When cubic Ti₄Zn₂O (Fd3̄m) is calculated with r2SCAN, the ΔHf is -0.97 eV atom⁻¹.
We ran r2SCAN on monoclinic MnTi₂S₄ (C2/m) and found that its net magnetization is 0.28 T and its P(EF) is -81 %.
When CuCr2PaO8 (I-4m2) is calculated with r2SCAN+U, the ΔHf is -2.19 eV atom⁻¹.
We ran r2SCAN+rVV10 on CsK2BiI6 (R3) and found that its calculated min. direct gap (incl. SOC) is 2.23 eV.
When Bi9Sb (Cm) is calculated with r2SCAN+rVV10, the mean atomic volume is 35.1 A^3/atom.
We ran r2SCAN on monoclinic CsTl₂ScF₆ (P2₁/c) and found that its calculated bandgap energy is 4.70 eV.
We ran r2SCAN on cubic La₂AlRhO₆ (Fm3̄m) and found that its electric field gradient (EFG) Vzz at lanthanum nuclei is 0.00 ×10²¹ V/m², its electric field gradient (EFG) Vzz at aluminum nuclei is 0.00 ×10²¹ V/m², its electric field gradient (EFG) Vzz at rhodium nuclei is 0.00 ×10²¹ V/m², its electric field gradient (EFG) Vzz at oxygen nuclei is 6.95 ×10²¹ V/m², its asymmetry parameter η of the O EFG tensor is 0.00 and its O NQCC (absolute value) is 4.30 MHz.
When Mn6O11F (P1) is calculated with r2SCAN+U, the electron DOS mass mde is 2.7 m₀, the conduction band effective density of states Nc at 300 K is 1.1e+20 cm^-3, the energy of the next same-spin conduction band above the lowest conduction band is 0.04 eV, the mh is 2.0 m₀, the valence band DOS mass is 3.6 m₀ and the effective density of states for holes at T = 300 K is 1.7e+20 cm^-3.
We ran r2SCAN+rVV10 on NaLuSe2 (R-3m) and found that its mean Bader atomic volume of sodium is 9.4 Å³, its mean Bader atomic volume of lutetium is 14.4 Å³ and its mean Bader atomic volume of selenium is 36.3 Å³.
When orthorhombic SrCeScO₄ (Cmc2₁) is calculated with r2SCAN+U, the electron DOS mass mde is 14 m₀, the conduction band effective density of states Nc at 300 K is 1.3e+21 cm^-3, the energy of the next same-spin conduction band above the lowest conduction band is 0.02 eV, the energy offset to the CBM of the other spin channel is 0.46 eV, the valence band DOS mass is 18 m₀ and the effective density of states for holes at T = 300 K is 1.9e+21 cm^-3.
We ran r2SCAN on tetragonal Pd₂CuAl (I4/mmm) and found that its L* is 81, its a* (CIELAB colour) is 1, its b* coordinate in CIELAB colour space is 5 and its CIELAB chroma C* is 5.
When hexagonal SrCaGa₂Sn₂ (P6₃/mmc) is calculated with r2SCAN, the electric field gradient (EFG) Vzz at strontium nuclei is 2.47 ×10²¹ V/m², the asymmetry parameter η of the Sr EFG tensor is 0.00, the Sr NQCC (absolute value) is 18.2 MHz, the Sr NQR frequency ν_NQR (highest line) is 3.04 MHz, the electric field gradient (EFG) Vzz at calcium nuclei is 0.72 ×10²¹ V/m² and the asymmetry parameter η of the Ca EFG tensor is 0.00.
When tetragonal LaY₂Cu₃ (P4/mmm) is calculated with r2SCAN, the C_abs/V of a small sphere in water (400–700 nm) is 25 μm²/μm³ and the C_abs/V of a small sphere in water (700–1350 nm) is 6.9 μm²/μm³.
When K3Na2ReO6 (C2/m) is calculated with r2SCAN, the energy above hull (E_hull) is 9 meV per atom, the cohesive energy is 4.30 eV atom⁻¹, the density ρ is 4.32 g cm⁻³ and the formation energy E_f calculated with spin–orbit coupling (SOC) is -1.857 eV atom⁻¹.
When monoclinic Fe₃(PO₄)₂·8H₂O (C2/m) is calculated with r2SCAN+U+rVV10, the mean Bader atomic volume of iron is 9.6 Å³, the mean Bader atomic volume of hydrogen is 1.7 Å³, the mean Bader atomic volume of phosphorus is 2.8 Å³ and the mean Bader atomic volume of oxygen is 14.8 Å³.
We ran r2SCAN on tetragonal ZrFe₄Zn₈ (I4/mmm) and found that its real permittivity ε′ at 633 nm is 1.4 and its imaginary part of the dielectric function at 633 nm is 21.
We ran r2SCAN+rVV10 on trigonal Ni(N₂H₄)₃(NO₃)₂ (P3̄c1) and found that its elastic tensor component C11 is 65.9 GPa, its elastic tensor component C12 is 36.5 GPa, its elastic tensor component C13 is 27.5 GPa, its elastic tensor component C33 is 75.6 GPa, its elastic tensor component C44 is 4.8 GPa and its elastic tensor component C14 is 0.8 GPa.
We ran r2SCAN+rVV10 on cubic Zr₃GeTe₃ (I4₁32) and found that its plasma frequency is 1.86 eV, its root mean square (RMS) electron velocity on the Fermi surface is 2.86 ×10⁵ m/s and its product of resistivity and mean free path is 43.6 ×10⁻¹⁶ Ω m².
When rhombohedral SrYSe₂ (R3̄m) is calculated with r2SCAN+rVV10, the incompressibility is 65 GPa.
When orthorhombic CsGd₂Cu₃S₅ (Cmcm) is calculated with r2SCAN, the average partial charge on cesium by Bader partitioning is 0.80 e, the average partial charge on gadolinium by Bader partitioning is 1.88 e, the average partial charge on copper by Bader partitioning is 0.45 e and the average partial charge on sulfur by Bader partitioning is -1.18 e.
When tetragonal Ca₂Au₃ZnSi₄ (P4̄m2) is calculated with r2SCAN, the ⟨ε2^inter⟩ (800–2500 nm) is 28.
We ran r2SCAN+rVV10 on CuPd3O8 (C2/m) and found that its ΘCW is -78 K.
We ran HSE06 on monoclinic Ce₅Zr₂O₁₂ (C2/m) and found that its calculated bandgap energy is 0.22 eV.
We ran r2SCAN on hexagonal Ti₂Fe₃Ga (P6₃/mmc) and found that its rigidity modulus is 84.9 GPa, its elastic modulus is 212 GPa, its Poisson ratio is 0.25, its density ρ is 6.84 g cm⁻³, its B is 141 GPa and its universal anisotropic index is 0.65.